DFT results

| Crystal | Method | Remark | Result |
|---|---|---|---|
| largely disordered Ba₃Nb/amorphous HfSiO₄, with 2 interfacial O atoms per nm² | DFT (r2SCAN) | a learned potential made the glass | vacuum WF of the gate electrode with the dielectric removed 2.411 eV; rigid work of separation 2.569 J/m2 |
| largely disordered CaRe/amorphous HfO₂, with 7 interfacial O atoms per nm² | DFT (r2SCAN) | a learned potential made the glass | vacuum WF of the gate electrode with the dielectric removed 2.929 eV |
| Co₃Mo/amorphous Al₂O₃ | DFT (r2SCAN) | a learned potential made the glass | vacuum WF of the gate electrode with the dielectric removed 4.286 eV; rigid work of separation 1.758 J/m2 |
| crystalline W/amorphous HfO₂, with 4.5 interfacial O atoms per nm² | DFT (r2SCAN) | a learned potential made the glass | vacuum WF of the gate electrode with the dielectric removed 5.403 eV; rigid work of separation 3.251 J/m2 |
| crystalline NbPt/amorphous Al₂O₃ | DFT (r2SCAN) | a learned potential made the glass | vacuum WF of the gate electrode with the dielectric removed 4.459 eV; rigid work of separation 2.538 J/m2 |
| crystalline Nb₃Ru/amorphous HfO₂, with 2 interfacial O atoms per nm² | DFT (r2SCAN) | a learned potential made the glass | vacuum WF of the gate electrode with the dielectric removed 4.699 eV; rigid work of separation 3.198 J/m2 |
| V₃Pt/amorphous Al₂O₃ | DFT (r2SCAN) | a learned potential made the glass | vacuum WF of the gate electrode with the dielectric removed 4.120 eV; rigid work of separation 2.494 J/m2 |
| crystalline Ti3W on amorphous ZrO2 with 7 O/nm² between them | DFT (r2SCAN) | a learned potential made the glass | vacuum WF of the gate electrode with the dielectric removed 4.111 eV; rigid work of separation 2.962 J/m2 |
| crystalline Ti₃Nb/amorphous HfO₂, with 7 interfacial O atoms per nm² | DFT (r2SCAN) | a learned potential made the glass | vacuum WF of the gate electrode with the dielectric removed 4.467 eV; rigid work of separation 3.597 J/m2 |
| crystalline NbZrC₂/amorphous ZrO₂ | DFT (r2SCAN) | a learned potential made the glass | vacuum WF of the gate electrode with the dielectric removed 3.322 eV; rigid work of separation 1.945 J/m2 |
| crystalline Nb₃W/amorphous ZrO₂, with 4.5 interfacial O atoms per nm² | DFT (r2SCAN) | a learned potential made the glass | vacuum WF of the gate electrode with the dielectric removed 4.997 eV; rigid work of separation 3.612 J/m2 |
| largely disordered IrY on amorphous HfO2 | DFT (r2SCAN) | a learned potential made the glass | vacuum WF of the gate electrode with the dielectric removed 3.055 eV; rigid work of separation 4.443 J/m2 |